{"formula": "CuAg₃I₄", "sg": "I4̄2m, no. 121", "xc": "r2SCAN+rVV10", "average volume per atom [Å^3/atom]": 32.4}
{"formula": "alpha-Ga₅Fe₆", "xc": "r²SCAN", "mean Bader effective charge Q_B of Fe [e]": 0.04, "mean Bader effective charge Q_B of Ga [e]": -0.05}